First-principles data

We ran r²SCAN+rVV10 on Pb₂Y₂O₇(211) (space group Fd3̄m) (remark: a learned potential puts a cut that couldn't be used 0.29 J/m² lower) and found that its CBM depth below vacuum (semi-local functional) is 4.28 eV and its ionization energy (IE) calculated with a semilocal XC functional is 5.80 eV.
We ran r2SCAN on Ca₃Cu₂Pb₂As₄ (space group P3̄m1) and found that its crystal density is 5.96 g/cm3, its decomposition energy ΔE_d (compound minus competing phases) is -1 meV/atom, its cohesive energy (E_coh) is 3.65 eV/atom and its electronic DOS g(E_F) is 0.04 per eV per atom.
When Sc₂TiPt₃ (space group Immm) is calculated with PBEsol, the formation energy is -1.1 eV/atom.
When the (01-12) surface of MgNi6Si4 (space group R-3m) (no spin) is calculated with r2SCAN, the vacuum work function is 4.4 eV.
When orthorhombic indium orthovanadate is calculated with r²SCAN (on a learned potential's structures, which DFT didn't relax again where its forces were small, with any size correction from that potential's own relaxations) (remark: here with no correction for the supercell's size), the lowest energy barrier for long-range migration of interstitial H is 0.084 eV.
We ran r2SCAN on the (001) facet of thorium digermanide (ThGe₂) (space group Cmcm) and found that its specific surface energy is 1.0 J/m^2.
When La₂MgCu₂(201) (space group P4/mbm) is calculated with r2SCAN, the vacuum work function is 3.0 eV.
We ran r²SCAN+rVV10 on AcFeN₂ (space group P4/nmm) and found that its formation energy is -0.9 eV/atom.
We ran r2SCAN on BaAg₅ (space group P6/mmm) and found that its magnetization M is 0.0 μB/atom.
We ran r2SCAN on Ca₂Co₂I (space group P6₃/mmc) (remark: the magnetic order is undecided) and found that its largest atomic magnetic moment is 1.66 Bohr magnetons, its J_s is 0.00 T, its magnitude of the spin polarization at the Fermi level is 0.00 % and its energetic preference for ferromagnetism over the lowest-lying alternative ordering is -1 meV per magnetic atom.
We ran r2SCAN on Sc₂Zr₄N₃ (space group P4₂/mnm) and found that its shear modulus is 96 GPa and its E is 240 GPa.
When Pd₁₂Cu₆Ga (space group R3̄) is calculated with r2SCAN, the mean atomic volume is 14 Å³/atom.
We ran r²SCAN+rVV10 on Ba₆Hf₅S₁₆ (space group I4/mmm) and found that its crystal density is 5.42 g/cm3, its decomposition energy ΔE_d (compound minus competing phases) is 17 meV/atom and its cohesive energy (E_coh) is 5.73 eV/atom.
We ran r2SCAN on ScHfN₂ (space group R3̄m) and found that its Wulff shape elongation is 1, its ECS flatness is 1, its Wulff area ratio A_{hkl}/A_total for the dominant form is 100 %, its Wulff-averaged surface energy is 1.554 J/m^2, its formation energy of a 5 nm nanoparticle is -1.945 eV/atom and its sphericity of the equilibrium crystal shape is 0.81.
When ScFe₄P₂ (space group P4₂/mnm) is calculated with r2SCAN, the crystal density is 6.00 g/cm3, the decomposition energy ΔE_d (compound minus competing phases) is 19 meV/atom, the cohesive energy (E_coh) is 4.82 eV/atom and the electronic DOS g(E_F) is 0.62 per eV per atom.
When indium orthoarsenate (InAsO₄) (space group Cmcm) is calculated with HSE06, the theoretical band gap is 3.5 eV.